Calculated properties

* polar orthorhombic (Pca21) Hf0.5Zr0.5O2 with Al on 6.25% of the cation sites and compensating vacancies on 1.56% of the O sites, (001) film at -3% biaxial strain, one quasi-random Hf15Zr15Al2O63 cell, lowest unconstrained path found for polarization reversal in 32 formula units: HSE06 on r2SCAN+rVV10 geometries calculated E_gap (at the transition state) 5.17 eV
* AlN:Zn,Ta (4.17 and 2.08 cat%, respectively), layered hexagonal structure with the layers fixed flat, stress-free, one quasi-random Al45Zn2TaN48 cell: HSE06 on r2SCAN+rVV10 geometries (remark: this method missed its lab check) calculated E_gap (counting any defect levels) 3.34 eV
* 180° domain wall of (110) orientation in ZrO2 in its polar orthorhombic Pca2_1 structure, with the tetragonal pattern reversed and the polar layers in register: r2SCAN+rVV10 (remark: not checked against measurements) calculated E_gap (of a single domain, on the supercell's k-mesh) 4.44 eV, calculated E_gap (with the walls, on the supercell's k-mesh) 4.42 eV, ΔE_VBM relative to a single domain -0.02 eV, conduction band edge relative to a single domain's -0.04 eV
* layered hexagonal (held flat) GaN with Sc on 33.3% of the cation sites, clamped to the wurtzite phase's (0001) plane at -2% biaxial strain, one quasi-random Ga32Sc16N48 cell: PBEsol (remark: the same calculation in HSE06 missed its lab check) calculated E_gap (counting any defect levels) 2.27 eV
* a bilayer of WSSe (Se-W-S from the bottom) on MoSSe (Se-Mo-S from the bottom) in AbA BaB stacking, sites lettered from the bottom, anions in capitals, strained to a common lattice: rev-vdW-DF2 with spin-orbit coupling (remark: not checked against measurements) calculated E_gap 0.60 eV
* SrTiO3 with the perovskite structure, (111) film at -0.5% biaxial strain, space group P-1: DD-PBE0 on r2SCAN+rVV10 geometries (remark: not checked against measurements; its symmetry isn't settled) calculated E_gap 3.35 eV
* monoclinic (P21/c) ZrO2 with Y on 6.25% and Ga on 6.25% of cation sites and compensating vacancies on 3.12% of O sites, stress-free, one quasi-random Zr28Y2Ga2O62 cell: HSE06 on r2SCAN+rVV10 geometries (remark: not checked against measurements) calculated E_gap (counting any defect levels) 5.24 eV
* polar orthorhombic (Pca21) HfO2 with Ce on 6.25% of the cation sites, (111) film at -1% biaxial strain, one quasi-random Hf30Ce2O64 cell: r2SCAN+rVV10 (remark: not checked against measurements) calculated E_gap (counting any defect levels) 2.42 eV
* monoclinic (P21/c) ZrO2 with La on 12.5% of the cation sites and compensating vacancies on 3.12% of the O sites, with the dopants filling adjacent cation planes in turn, normal to the polar phase's b axis, stress-free, Zr28La4O62 cell: HSE06 on r2SCAN+rVV10 geometries (remark: not checked against measurements) calculated E_gap (counting any defect levels) 4.87 eV
* zinc blende ZnO with Cd on 50% of the cation sites, stress-free, one quasi-random Zn24Cd24O48 cell: r2SCAN+rVV10 (remark: the same calculation in HSE06 missed its lab check) calculated E_gap (counting any defect levels) 0.36 eV
* monolayer H-MoTe2 on a polar monolayer of α-In2Se3-type Ga2S3, 1×1 on 1×1 cells, the polar layer strained to fit, the polar layer's dipole towards H-MoTe2, which lies on its fourfold side: HSE06 on r2SCAN+rVV10 geometries (remark: not checked against measurements) calculated E_gap 1.53 eV
* wurtzite GaN doped with 33.3% Yb on the cation sites, stress-free, one quasi-random Ga32Yb16N48 cell: HSE06 (remark: this method missed its lab check; 4f levels left out) calculated E_gap (counting any defect levels) 3.09 eV
* LaGaO3 with the perovskite structure, stress-free, space group Pnma: HSE06 on r2SCAN+rVV10 geometries (remark: not checked against measurements) calculated E_gap 5.50 eV
* monoclinic (P21/c) ZrO2 with Si on 6.25% of the cation sites and uncompensated vacancies on 3.12% of the O sites, stress-free, one quasi-random Zr30Si2O62 cell: HSE06 on r2SCAN+rVV10 geometries (remark: not checked against measurements) calculated E_gap (counting any defect levels) 1.78 eV
* rock-salt ZnO co-doped with 4.17 at.% Li and 4.17 at.% In (cation basis), stress-free, one quasi-random Zn44Li2In2O48 cell: HSE06 on r2SCAN+rVV10 geometries (remark: this method missed its lab check) calculated E_gap (counting any defect levels) 2.74 eV
* polar orthorhombic (Pca21) ZrO2 with Ba on 3.12% of the cation sites and compensating vacancies on 1.56% of the O sites, (111) film at +2% biaxial strain, one quasi-random Zr31BaO63 cell: HSE06 on r2SCAN+rVV10 geometries (remark: not checked against measurements) calculated E_gap (counting any defect levels) 5.29 eV